Computed values

Crystal & Case & Functional & Remark & Result \\
\hline
a-InGaZnO (In:Ga:Zn = 4:1:1) & O atom (bonded to 1 In, 1 Ga and 1 Zn; to 2 In, 1 Ga and 1 Zn without the defect; 3.31 Å from the defect) at an O vacancy holding one H (charge -1; as H on metal; the missing O was bonded to 4 In; nearest metals In at 1.8 Å, In at 2.1 Å, In at 2.5 Å, In at 2.5 Å and Ga at 3.4 Å) & r²SCAN & not checked against measurements; a learned potential made the glass; it may ionize in a larger cell; metals trap two of the electrons, and in HSE06 such forms are almost never as stable as charge +1; without the cell's charged background, about 0.2 eV higher per unit of positive charge; with the core hole its sign may differ & initial-state O 1s binding-energy shift (relative to its element's mean in the defect-free film) -0.24 eV; initial-state O 1s binding-energy shift (relative to the same atom without the defect) -0.23 eV \\
dissociation of adsorbed HCOOH into adsorbed HCOO and H on (CH3)3CN-precovered Mo(110) (2.9 (CH3)3CN per nm²) & 1.75 nm² cell & harmonic transition-state theory on r²SCAN+rVV10//rev-vdW-DF2 & the same calculation in rev-vdW-DF2 missed its lab check on clean surfaces' barriers; any barrier to entering the layer is left out & log10 of the reaction probability per collision from the gas (300 °C, if the layer doesn't block it) 0.0 \\
reaction NiCp(NO)* → Ni(Cp)* + NO* on Si-terminated NiSi2(111) precovered with 5.2 I per nm² & 1.15 nm² cell & harmonic transition-state theory on rev-vdW-DF2 & this method missed its lab check on clean surfaces' barriers; may be too fast, as any rise to the separated fragments isn't counted & log10 of the reaction probability per collision from the gas (300 °C, if the layer doesn't block it) -2.9 \\
atomic F adsorbed on Si-terminated PtSi(011) (axes b < a < c) precovered with 5.1 F per nm² & 1.58 nm² cell & rev-vdW-DF2 & the surface itself rearranges & shortest bond from adsorbate F to surface Si 1.59 Å \\